Calculated properties

Q: What does rev-vdW-DF2 give for Cu_3/F:Si(100)-(2×1), each dimer atom singly F-capped (best structure found, including reacted configurations) (remark: the same calculation in r2SCAN+rVV10 missed its lab check; an atom lies within the surface; includes the cost of raising sunken adatoms to the surface; it reacts with the surface, and a lower structure may well be missing)?
A: The −E_form per atom of the adsorbed cluster, relative to isolated adatoms (positive = stable) is 0.57 eV.

Task: estimate the GGA-PBEsol result for the clean TiN(100) surface with an adsorbed Ti_6 cluster (lowest total energy among the structures sampled, no cluster-surface reaction) (remark: the same calculation in r2SCAN+rVV10 missed its lab check; a larger cell may hold a lower, longer shape; its magnetic state differs between methods).
Answer: −E_form per atom of the adsorbed cluster, relative to isolated adatoms (positive = stable) 1.57 eV, detachment energy of one atom to an isolated adatom 2.31 eV, excess energy per atom relative to the bulk metal 0.81 eV, average binding energy per atom of the supported cluster, free-atom reference (positive = bound) 5.02 eV, energy to split into supported clusters of 4 and 2 atoms 2.01 eV and energy to split into supported clusters of 3 and 3 atoms 3.20 eV

Task: estimate the GGA-PBEsol result for a 4-atom Ir cluster on monolayer h-BN (lowest form found, unreacted with the surface) (remark: the same calculation in r2SCAN+rVV10 missed its lab check).
Answer: −E_form per atom of the adsorbed cluster, relative to isolated adatoms (positive = stable) 2.97 eV, detachment energy of one atom to an isolated adatom 4.55 eV, excess energy per atom relative to the bulk metal 3.78 eV, average binding energy per atom of the supported cluster, free-atom reference (positive = bound) 4.60 eV and energy to split into supported clusters of 2 and 2 atoms 5.32 eV

Q: What does rev-vdW-DF2 give for a 2-atom Au cluster on α-cristobalite SiO2(101) with 4.9 single silanols per nm² (lowest form found, unreacted with the surface) (remark: the same calculation in r2SCAN+rVV10 missed its lab check)?
A: The −E_form per atom of the adsorbed cluster, relative to isolated adatoms (positive = stable) is 1.37 eV, the detachment energy of one atom to an isolated adatom is 2.75 eV, the excess energy per atom relative to the bulk metal is 1.63 eV and the average binding energy per atom of the supported cluster, free-atom reference (positive = bound) is 1.74 eV.

Q: What does HSE06+D3(BJ)//r2SCAN+rVV10 give for In4 cluster adsorbed on monolayer MoS₂ (lowest total energy among the structures sampled, no cluster-surface reaction) (remark: the same calculation in r2SCAN+rVV10 missed its lab check; a larger cell may hold a lower, longer shape; the program warned about an electronic state)?
A: The −E_form per atom of the adsorbed cluster, relative to isolated adatoms (positive = stable) is 0.26 eV.

Q: What does GGA-PBEsol give for adsorbed Pt cluster of size n = 5 on Al(111) (lowest total energy among the structures sampled, no cluster-surface reaction) (remark: the same calculation in r2SCAN+rVV10 missed its lab check; a larger cell may hold a lower, longer shape; rests on an intact structure that is metastable against reacting with the surface)?
A: The −E_form per atom of the adsorbed cluster, relative to isolated adatoms (positive = stable) is 0.19 eV, the excess energy per atom relative to the bulk metal is -0.50 eV and the energy to split into supported clusters of 3 and 2 atoms is 0.06 eV.

Q: What does rev-vdW-DF2 give for the α-Al₂O₃(0001)-supported Mo_3 cluster (bare support) (lowest total energy among the structures sampled, no cluster-surface reaction) (remark: the same calculation in r2SCAN+rVV10 missed its lab check; the flat form isn't level)?
A: The −E_form per atom of the adsorbed cluster, relative to isolated adatoms (positive = stable) is 2.40 eV, the detachment energy of one atom to an isolated adatom is 3.53 eV, the excess energy per atom relative to the bulk metal is 2.78 eV and the average binding energy per atom of the supported cluster, free-atom reference (positive = bound) is 3.98 eV.

Task: estimate the rev-vdW-DF2 result for a 2-atom cobalt cluster supported on monolayer HfS₂ in the 1T phase (lowest total energy among the structures sampled, no cluster-surface reaction) (remark: the same calculation in r2SCAN+rVV10 missed its lab check; rests on an intact structure that is metastable against reacting with the surface).
Answer: −E_form per atom of the adsorbed cluster, relative to isolated adatoms (positive = stable) -0.15 eV, detachment energy of one atom to an isolated adatom -0.31 eV, excess energy per atom relative to the bulk metal 1.34 eV and average binding energy per atom of the supported cluster, free-atom reference (positive = bound) 3.83 eV

Q: What does GGA-PBEsol give for the clean MgO(100) surface with an adsorbed Ag_4 cluster (lowest total energy among the structures sampled, no cluster-surface reaction) (remark: the same calculation in r2SCAN+rVV10 missed its lab check)?
A: The −E_form per atom of the adsorbed cluster, relative to isolated adatoms (positive = stable) is 1.08 eV, the detachment energy of one atom to an isolated adatom is 1.74 eV, the excess energy per atom relative to the bulk metal is 1.38 eV, the average binding energy per atom of the supported cluster, free-atom reference (positive = bound) is 1.71 eV and the energy to split into supported clusters of 2 and 2 atoms is 0.98 eV.

Q: What does r2SCAN+rVV10 give for adsorbed Rh cluster of size n = 3 on Ag(111) (lowest total energy among the structures sampled, no cluster-surface reaction) (remark: this method missed its lab check)?
A: The −E_form per atom of the adsorbed cluster, relative to isolated adatoms (positive = stable) is 0.99 eV, the detachment energy of one atom to an isolated adatom is 1.60 eV, the excess energy per atom relative to the bulk metal is 2.02 eV and the average binding energy per atom of the supported cluster, free-atom reference (positive = bound) is 3.77 eV.

Task: estimate the RPBE result for adsorbed Sn cluster of size n = 5 on Ru(0001) (lowest total energy among the structures sampled, no cluster-surface reaction) (remark: the same calculation in r2SCAN+rVV10 missed its lab check).
Answer: −E_form per atom of the adsorbed cluster, relative to isolated adatoms (positive = stable) 0.12 eV, detachment energy of one atom to an isolated adatom 0.09 eV, average binding energy per atom of the supported cluster, free-atom reference (positive = bound) 3.99 eV and energy to split into supported clusters of 3 and 2 atoms 0.11 eV

Q: What does RPBE give for the clean distorted cubic TaN(100) surface with an adsorbed Bi_5 cluster (lowest total energy among the structures sampled, no cluster-surface reaction) (remark: the same calculation in r2SCAN+rVV10 missed its lab check; a larger cell may hold a lower, longer shape; a soft, vacancy-free slab, unlike the real crystal)?
A: The −E_form per atom of the adsorbed cluster, relative to isolated adatoms (positive = stable) is 0.41 eV, the detachment energy of one atom to an isolated adatom is 0.15 eV, the average binding energy per atom of the supported cluster, free-atom reference (positive = bound) is 2.48 eV and the energy to split into supported clusters of 3 and 2 atoms is 0.07 eV.